Calculated properties

r2SCAN+rVV10 predicts that polar orthorhombic (Pca21) Hf₀.₅Zr₀.₅O₂ with Gd on 12.5% of the cation sites and compensating vacancies on 3.12% of the O sites (cell and ions relaxed to zero stress, single Hf₁₄Zr₁₄Gd₄O₆₂ SQS cell) (remark: not checked against measurements) has a unit-cell dimension a of 5.267 Å, a cell length b of 5.087 Å and a unit-cell dimension along the c axis of 5.137 Å.
DFT (LDA) gives Lu-doped zinc-blende Ga₀.₇₅Sc₀.₂₅N (4.17% of cations replaced) (cell and ions relaxed to zero stress, single Ga₃₄Sc₁₂Lu₂N₄₈ SQS cell) (remark: not checked against measurements) a unit-cell dimension a of 4.568 Å.